Simulation summary

1. WSe2 monolayer supported on a polar α-In2Se3-like In2S3 monolayer, 2×2 WSe2 on the octahedral side of a √3×√3 polar layer strained to match, 30° twist, P away from WSe2: optB86b-vdW (remark: not checked against measurements; rough, as the gap is nearly or fully closed) valence band maximum relative to the vacuum above -5.273 eV, conduction band minimum relative to the vacuum above -5.278 eV
2. amorphous indium-zinc oxide (1:3 In:Zn), O atom (neighbours Zn at 1.94 Å (which has 4 O), Zn at 2.00 Å (4 O), In at 2.12 Å (6 O), In at 2.15 Å (6 O)), pristine structure from quench run 4, 1 eV line broadening, absolute energy scale set by the measured peak of ZnO: r2SCAN with half a core hole (remark: not checked against measurements; a learned potential made the glass) peak cross-section of the O K-edge absorption (1st of 2 peaks) 1.13 Mb, peak cross-section of the O K-edge absorption (2nd of 2 peaks) 1.12 Mb
3. RuH* + H* -> Ru* + H2* on ruthenium(0001): optB88-vdW//rev-vdW-DF2 (remark: this method puts whole depositions too far uphill) reaction energy (each species adsorbed separately) 0.45 eV
4. gaseous [Zn(tBu)2]2: PBE0-D3(BJ) Zn-C distance (centre to ligand) 1.975 Å, intrinsic atomic orbital charge on the central Zn 1.10 e, Bader charge on the central Zn 0.78 e, distance between the two central atoms 3.195 Å
5. gas-phase ion-pair formation e⁻ + P(tBu)Cl2 → PCl2⁻ + tBu⁺ + e⁻: r2SCAN-D4//ωB97X-D3(BJ) (remark: not checked against measurements) thermochemical threshold energy at 0 K 7.75 eV
6. neutral P atom interacting with a neutral Cu atom in vacuum, pair energy minus the sum of the isolated-atom energies, lowest state found: scalar-relativistic CCSD(T) (remark: not checked against measurements) interaction energy (0.2 Å apart) 8292.5 eV, interaction energy (0.25 Å apart) 5198.5 eV, interaction energy (0.3 Å apart) 3398.0 eV, interaction energy (0.35 Å apart) 2290.6 eV, interaction energy (0.4 Å apart) 1586.4 eV, interaction energy (0.45 Å apart) 1135.3 eV
7. tetragonal Ir2BaP2 (I4/mmm), r2SCAN-relaxed structure: r2SCAN + Boltzmann transport with a constant mean free path (remark: this method missed its lab check) apparent carrier density from the size of the mean Hall coefficient at 295 K 14.1 ×10²² cm⁻³, Hall mobility at 295 K per nm of mean free path 0.294 cm²/(V s)
8. a free-standing (100) film of 8 cation layers cut from tetragonal (P42/nmc) HfO2, indexed on a 3.6 × 3.6 × 5.2 Å cell, with 3 × (O replaced by 2 F) on each face per 37 Å² cell: r2SCAN+rVV10 (remark: not checked against measurements; it may have no barrier to the lower form; only metastable; the k-mesh can miss a band edge) ionisation energy (face with the higher vacuum level) 9.98 eV, ionisation energy (face with the lower vacuum level) 9.80 eV, electron affinity (face with the higher vacuum level) 5.06 eV, electron affinity (face with the lower vacuum level) 4.88 eV, calculated band gap (counting any surface states) 4.92 eV
9. rhombohedral Sb2Te3, substitutional I on the Te site (I_Te), at the 6c position, 3 × Sb at ⟨d⟩ = 3.00 Å: HSE06 hybrid DFT distance from the I atom to its nearest neighbour, Sb (charge +1) 3.23 Å, displacement of the I atom from the lattice site (charge +1) 0.05 Å
10. cubic diamond (C), substitutional Se impurity (Se_C), uncharged: r2SCAN + T-matrix and Boltzmann transport (remark: this method missed its lab check; rough, as it's largely extrapolated to long waves) lattice thermal conductivity at 300 K (1e21 defects/cm³) 95.3 W/(m K)
11. amorphous mixed oxide of indium, gallium and zinc in the atomic proportions 1:1:2, O atom (of a hydroxyl; neighbours Ga at 1.87 Å (which has 4 O), Zn at 1.93 Å (4 O); H at 1.012 Å; 1.01 Å from the defect) at interstitial H (charge +1; as a hydroxyl; nearest metals Zn at 2.3 Å, Ga at 2.4 Å, Ga at 2.7 Å, Zn at 2.9 Å and Zn at 3.1 Å), 1 eV broadening, energies calibrated against the measured ZnO peak: LAK with a full core hole on r2SCAN geometries (remark: not checked against measurements; a learned potential made the glass; includes a lasting rearrangement of the glass) peak cross-section of the O K-edge absorption (1st of 2 peaks) 0.95 Mb, peak cross-section of the O K-edge absorption (2nd of 2 peaks) 1.28 Mb
12. gaseous SnBr2I⁺, singlet, cation of: dibromoiodotin: ωB97X-D3(BJ) zero-point energy 0.068 eV
13. cubic Pt (Fm-3m), unsupported (111) film with a thickness of 1.13 nm, made, 5-atomic-layer-thick film: r2SCAN on rescaled PBEsol geometries (remark: this method missed its lab check on elements' work functions) work function 5.73 eV
14. amorphous gallium-zinc oxide (5:1 Ga:Zn), O atom (bonded to 3 Ga; 3.10 Å from the defect) at an O vacancy holding one H (charge -1; as H on metal; the missing O was bonded to 3 Ga; nearest metals Ga at 1.5 Å, Ga at 1.7 Å, Ga at 2.1 Å, Ga at 3.2 Å and Ga at 3.4 Å): r2SCAN meta-GGA (remark: not checked against measurements; a learned potential made the glass; metals trap two of the electrons, and in HSE06 such forms are almost never as stable as charge +1; without the cell's charged background, about 0.2 eV higher per unit of positive charge; with the core hole its sign may differ) initial-state O 1s binding-energy shift (relative to its element's mean in the defect-free film) -0.68 eV, initial-state O 1s binding-energy shift (relative to the same atom without the defect) -0.21 eV
15. the gas-phase reaction BMe2(OiPr) → BMe2 + OiPr: PBE0-D3(BJ) B-O distance to the leaving ligand in the reactant 1.358 Å, total Wiberg-Mayer bond order to the leaving ligand 1.22, relaxed force constant of the bond that breaks 623 N/m, Bader charge on the leaving ligand in the reactant -0.78 e, electronic dissociation energy to unrelaxed fragments 582 kJ/mol
16. amorphous indium-gallium oxide (2:1 In:Ga), O atom (bonded to 4 In; 3.19 Å from the defect) at an O vacancy holding two H (charge 0; as two H on metals; the missing O was bonded to 4 In; nearest metals In at 2.1 Å, In at 2.2 Å, In at 2.6 Å, In at 2.6 Å and In at 3.5 Å): LAK on r2SCAN geometries (remark: such values missed their lab check; a learned potential made the glass) quadrupole coupling C_Q of ¹⁷O 2.57 MHz